{"compound": "unmodified α-Al2O3(0001) surface", "system": "top Al atom (originally bonded to 3 O) carrying 3 OCH3 (the surface has 3 H on its O atoms), A = 1.37 nm² per surface cell", "method": "r²SCAN+rVV10", "Al Bader charge [e]": 2.59, "combined Bader charge of the ligands [e]": -2.60, "displacement of the Al atom toward the vacuum [Å]": 1.20, "minimum bond length of the Al atom to the surface [Å]": 1.98, "remaining back-bond count of the Al atom to the surface": 3}